With DFT-HSE06, we obtain for interstitial vanadium inside the layer in free-standing monolayer 2H-MoTe2 (remark: such sites, shapes and spins missed their lab check) a minimum V–Mo distance for defect charge -1 of 2.43 Å, a q_Bader(V), charge state -1 of 0.92 e, a minimum V–Mo distance for defect charge -2 of 2.57 Å and a q_Bader(V), charge state -2 of 0.98 e.